Simulation summary

| Compound | Symmetry | Case | Method | Remark | Lattice parameter c [Å] | Average nearest-neighbor distance [Å] | Shortest Cl–X distance (X in the first shell) [Å] | Relative volume change [%] |
|---|---|---|---|---|---|---|---|---|
| InHCl | I4/mmm, tetragonal | under 4 GPa pressure | DFT-HSE06 | doubtful: two programs disagree under PBEsol | 15.19 | 2.029 | 2.481 | -33.60 |